Simulation summary

revTPSS run on Ti2GeO6 (C222, #21) finished: hole mass (harmonic mean over directions) = 2.320 m_e, highest zone-centre vibration of the computed cell = 1000 cm⁻¹
r2SCAN+rVV10 run on W2Mo2S5Te3 (Pm, #6) finished: calculated widest gap near the Fermi level = 0.634 eV, calculated gap between filled and empty levels = 0.634 eV
r2SCAN run on HfPdNiAl (P-6m2), (11-20) surface, 10.4 Å film finished: mean distance to the nearest neighbour = 2.511 Å, distance between the film's outermost nuclei = 8.370 Å, shortest distance between two atoms = 2.405 Å
PBEsol run on VCo5(010) (Cmmm, #65), 10.5 Å thick (remark: doubtful) finished: work function = 4.64 eV
r2SCAN run on Au4Ag5In, slab cut parallel to the (100) plane, thickness ≈ 7 Å, indices referred to the ordered cell, Pt substituted for the outermost Ag (remark: doubtful) finished: density of states within about 0.2 eV of the Fermi level = 0.248 states/eV per atom
PBEsol run on CrRuFeGe (R3m), neutral Cr vacancy, 32-atom cell finished: largest spin moment on one atom = 1.759 μB
HISS run on AgZnVO4, (100) film, about 8 Å thick, with Se for the outermost O finished: electron affinity = 3.69 eV
PBEsol run on Zr3Ta5C8 (Cm, #8), neutral C vacancy (site 6 of 8), 48 atoms per supercell finished: density of states within about 0.4 eV of the Fermi level = 0.269 states/eV per atom
HISS run on Ni2Se3S, neutral Ni-on-Se antisite (site 3 of 3) in a sheet, 36-atom cell (remark: doubtful: this k-mesh is coarse for a metal) finished: work function = 5.70 eV
LAK run on NaBGeO4(100) (I-4, #82), 7.2 Å thick finished: ionization potential = 5.26 eV
r2SCAN run on NbMnPt14 (P4/mmm, #123) finished: density of states within about 0.4 eV of the Fermi level = 0.972 states/eV per atom, spin polarisation near the Fermi level = 5.89 %, largest spin moment on one atom = 4.153 μB
r2SCAN run on NaCuCdS2 (P3m1) finished: lattice constant a = 3.957 Å, lattice constant c = 7.385 Å